Computed values

We ran DFT-PBEsol on Ag3AuSn2 [P-3m1, #164] (on the lattice of Pd3AuSn2) and found that its c-axis resistivity scaling figure of merit (ρ_0λ) is 9.483 10⁻¹⁶ Ω m².